r2SCAN+rVV10 run on adsorbed SiH₃Cl on Si(111):H with every surface Si site bearing one H, coverage 0.87 per nm², intact finished: Bader charge on the adsorbate (net, positive for electron loss) = 0.00 e, ΔE_vac on adsorption = -0.08 eV
CCSD(T)//PBE0-D3(BJ) run on gas-phase reaction Ti(NMe2)4 → TiH(NMe2)3 + MeN=CH2 (remark: not checked against measurements) finished: one-step activation enthalpy at 298 K = 194.8 kJ mol⁻¹
transition-state theory on r2SCAN+rVV10 run on bare Mo(110), reaction phenol → OPh* + H* (by O-H scission), 1.12 nm² cell, gas at 10 Pa (remark: this method missed its lab check on sticking probabilities) finished: Ea(from adsorbed state, 250 °C) in the Arrhenius rate law = 0.22 eV, log10 of the forward prefactor in s⁻¹ at 250 °C, with the adsorbed state as the initial state = 12.9, log10 of the first-order rate constant for reaction of the adsorbed species, in s⁻¹, at 250 °C = 10.8, log10 kr (reverse reaction, kr in s⁻¹) at 250 °C = -1.3, log10 of the reactive sticking probability at 250 °C = 0.0
DFT (LDA) run on Be-alloyed rock-salt MgO containing 4 Be in place of Mg per 16 formula units, one quasi-random cell, stress-free, space group P1, pseudocubic axes a ≤ b ≤ c, single domain at 0 K and fixed strain (remark: the same calculation in r2SCAN+rVV10 missed its lab check; r2SCAN+rVV10 misses the rise in permittivity seen in real (Be,Mg)O films) finished: average static permittivity ⟨εs⟩ = 9.80, static dielectric tensor component εaa = 9.44, static relative permittivity along the b axis = 9.93, static permittivity εc = 10.0